DFT results

r²SCAN gives CuNi2S2Se [Cmc21, No. 36] a 3d-projected local density of states at the Fermi level per eV per copper atom of 0.42, a 3d-projected local density of states at the Fermi level per eV per nickel atom of 0.75, a 4p-projected local density of states at the Fermi level per eV per selenium atom of 0.67 and a 3p-projected local density of states at the Fermi level per eV per sulfur atom of 0.44.
r²SCAN gives GaMgTm [P-62m, No. 189] a 5d-projected local density of states at the Fermi level per eV per thulium atom of 0.19, a 4s-projected local density of states at the Fermi level per eV per gallium atom of 0.001 and a 4p-projected local density of states at the Fermi level per eV per gallium atom of 0.083.
r²SCAN gives RhZnGa [C2/m] a 4d-projected local density of states at the Fermi level per eV per rhodium atom of 0.39, a 3d-projected local density of states at the Fermi level per eV per zinc atom of 0.012, a 4s-projected local density of states at the Fermi level per eV per gallium atom of 0.088 and a 4p-projected local density of states at the Fermi level per eV per gallium atom of 0.26.
r²SCAN predicts that Ac3N5P [I4/mcm, No. 140] has a 6d-projected local density of states at the Fermi level per eV per actinium atom of 0.071, a 5f-projected local density of states at the Fermi level per eV per actinium atom of 0.052, a 3p-projected local density of states at the Fermi level per eV per phosphorus atom of 0.002 and a 2p-projected local density of states at the Fermi level per eV per nitrogen atom of 0.44.
r²SCAN predicts that HfZrTiNi3PdAs4 [Pm] has a 4p-projected local density of states at the Fermi level per eV per arsenic atom of 0.060.
r²SCAN gives NbRh2Ti3 [P4/mmm, No. 123] a 3d-projected local density of states at the Fermi level per eV per titanium atom of 0.71, a 4d-projected local density of states at the Fermi level per eV per niobium atom of 0.82 and a 4d-projected local density of states at the Fermi level per eV per rhodium atom of 0.40.
r²SCAN predicts that TiTaMoRh [F-43m] has a 3d-projected local density of states at the Fermi level per eV per titanium atom of 0.35, a 5d-projected local density of states at the Fermi level per eV per tantalum atom of 0.29, a 4d-projected local density of states at the Fermi level per eV per molybdenum atom of 0.24 and a 4d-projected local density of states at the Fermi level per eV per rhodium atom of 0.31.
r²SCAN gives Sr9In3N2 [P-3m1] a 4d-projected local density of states at the Fermi level per eV per strontium atom of 0.086, a 5s-projected local density of states at the Fermi level per eV per indium atom of 0.003, a 5p-projected local density of states at the Fermi level per eV per indium atom of 0.26 and a 2p-projected local density of states at the Fermi level per eV per nitrogen atom of 0.012.
r²SCAN gives LaRhZn [Pnma, No. 62] a 5d-projected local density of states at the Fermi level per eV per lanthanum atom of 0.69, a 4f-projected local density of states at the Fermi level per eV per lanthanum atom of 0.088, a 4d-projected local density of states at the Fermi level per eV per rhodium atom of 0.27 and a 3d-projected local density of states at the Fermi level per eV per zinc atom of 0.008.
r²SCAN predicts that Mg4Ir7Ge6 [Im-3m] has a 5d-projected local density of states at the Fermi level per eV per iridium atom of 0.40, a 4s-projected local density of states at the Fermi level per eV per germanium atom of 0.031 and a 4p-projected local density of states at the Fermi level per eV per germanium atom of 0.40.
r²SCAN predicts that Cu2IrSr [R-3m, No. 166] has a 4d-projected local density of states at the Fermi level per eV per strontium atom of 0.18, a 5d-projected local density of states at the Fermi level per eV per iridium atom of 0.85 and a 3d-projected local density of states at the Fermi level per eV per copper atom of 0.24.
r²SCAN gives CuIn2Zr [P4/mmm, No. 123] a 4d-projected local density of states at the Fermi level per eV per zirconium atom of 0.85, a 3d-projected local density of states at the Fermi level per eV per copper atom of 0.10, a 5s-projected local density of states at the Fermi level per eV per indium atom of 0.011 and a 5p-projected local density of states at the Fermi level per eV per indium atom of 0.15.
r²SCAN gives As2Ba8Pt [C2/m, No. 12] a 5d-projected local density of states at the Fermi level per eV per barium atom of 0.69, a 5d-projected local density of states at the Fermi level per eV per platinum atom of 0.041, a 4s-projected local density of states at the Fermi level per eV per arsenic atom of 0.016 and a 4p-projected local density of states at the Fermi level per eV per arsenic atom of 0.21.
r²SCAN predicts that As2Mn3O2Sr2 [I4/mmm, No. 139] has a 4d-projected local density of states at the Fermi level per eV per strontium atom of 0.13, a 3d-projected local density of states at the Fermi level per eV per manganese atom of 0.54, a 4s-projected local density of states at the Fermi level per eV per arsenic atom of 0.003, a 4p-projected local density of states at the Fermi level per eV per arsenic atom of 0.015 and a 2p-projected local density of states at the Fermi level per eV per oxygen atom of 0.063.
r²SCAN predicts that Ta2Fe3Si [P63/mmc] has a 5d-projected local density of states at the Fermi level per eV per tantalum atom of 1.25, a 3d-projected local density of states at the Fermi level per eV per iron atom of 0.93 and a 3p-projected local density of states at the Fermi level per eV per silicon atom of 0.16.
r²SCAN predicts that Y2IrGa2 [C2/m] has a 4d-projected local density of states at the Fermi level per eV per yttrium atom of 0.54, a 5d-projected local density of states at the Fermi level per eV per iridium atom of 0.33, a 4s-projected local density of states at the Fermi level per eV per gallium atom of 0.021 and a 4p-projected local density of states at the Fermi level per eV per gallium atom of 0.40.
r²SCAN predicts that Rh3SbSr2 [P63/mmc, No. 194] has a 4d-projected local density of states at the Fermi level per eV per strontium atom of 0.27, a 4d-projected local density of states at the Fermi level per eV per rhodium atom of 0.65, a 5s-projected local density of states at the Fermi level per eV per antimony atom of 0.035 and a 5p-projected local density of states at the Fermi level per eV per antimony atom of 0.57.
r²SCAN predicts that Fe9Ge [C2/m] has a 3d-projected local density of states at the Fermi level per eV per iron atom of 0.38, a 4s-projected local density of states at the Fermi level per eV per germanium atom of 0.044 and a 4p-projected local density of states at the Fermi level per eV per germanium atom of 0.23.
r²SCAN predicts that B2Co5GeZn2 [P4/mbm, No. 127] has a 3d-projected local density of states at the Fermi level per eV per cobalt atom of 0.33, a 3d-projected local density of states at the Fermi level per eV per zinc atom of 0.008, a 4s-projected local density of states at the Fermi level per eV per germanium atom of 0.002, a 4p-projected local density of states at the Fermi level per eV per germanium atom of 0.084 and a 2p-projected local density of states at the Fermi level per eV per boron atom of 0.061.
r²SCAN predicts that Sc4GaN3 [P63/mmc] has a 3d-projected local density of states at the Fermi level per eV per scandium atom of 0.34, a 4s-projected local density of states at the Fermi level per eV per gallium atom of 0.037, a 4p-projected local density of states at the Fermi level per eV per gallium atom of 0.30 and a 2p-projected local density of states at the Fermi level per eV per nitrogen atom of 0.020.
r²SCAN gives Ba2ScSn4Zn3 [P-4m2, No. 115] a 5d-projected local density of states at the Fermi level per eV per barium atom of 0.31, a 3d-projected local density of states at the Fermi level per eV per scandium atom of 0.87, a 3d-projected local density of states at the Fermi level per eV per zinc atom of 0.006, a 5s-projected local density of states at the Fermi level per eV per tin atom of 0.040 and a 5p-projected local density of states at the Fermi level per eV per tin atom of 0.18.
r2SCAN+rVV10 predicts that AgAsLa2 [Cmcm, No. 63] has a 5d-projected local density of states at the Fermi level per eV per lanthanum atom of 0.74, a 4f-projected local density of states at the Fermi level per eV per lanthanum atom of 0.059, a 4d-projected local density of states at the Fermi level per eV per silver atom of 0.025, a 4s-projected local density of states at the Fermi level per eV per arsenic atom of 0.009 and a 4p-projected local density of states at the Fermi level per eV per arsenic atom of 0.074.
r2SCAN+rVV10 gives AuCuTe [C2/m, No. 12] a 3d-projected local density of states at the Fermi level per eV per copper atom of 0.072, a 5d-projected local density of states at the Fermi level per eV per gold atom of 0.055, a 5s-projected local density of states at the Fermi level per eV per tellurium atom of 0.009 and a 5p-projected local density of states at the Fermi level per eV per tellurium atom of 0.32.
r²SCAN predicts that HoCo2Ge2 [I4/mmm] has a 5d-projected local density of states at the Fermi level per eV per holmium atom of 0.47, a 3d-projected local density of states at the Fermi level per eV per cobalt atom of 0.67, a 4s-projected local density of states at the Fermi level per eV per germanium atom of 0.025 and a 4p-projected local density of states at the Fermi level per eV per germanium atom of 0.19.